DFT results

Q: What does r2SCAN give for orthorhombic intermetallic Ca3Ga [Cmcm, #63]?
A: The maximum atomic magnetic moment μ_max is 0.08 Bohr magnetons, the spontaneous magnetization is 0.02 T, the magnitude of the spin polarization at the Fermi level is 30 % and the E(lowest non-FM order) − E(FM) is 43 meV per magnetic atom.

Q: What does r2SCAN give for orthorhombic intermetallic MgCu6Ga6 [Immm, #71]?
A: The crystal density is 7.48 g/cm^3, the energy relative to the most stable decomposition products is 25 meV atom⁻¹, the cohesive energy of the solid is 3.37 eV per atom and the DOS at the Fermi level is 0.29 per eV per atom.

Task: estimate the r2SCAN+rVV10 result for rhombohedral NaBi2Te4 (sodium bismuth telluride) [R-3m, #166].
Answer: calculated band gap 0.00 eV

Task: estimate the r2SCAN result for orthorhombic ScTaO4 (scandium tantalum oxide) [Cmmm, #65].
Answer: calculated band gap 3.11 eV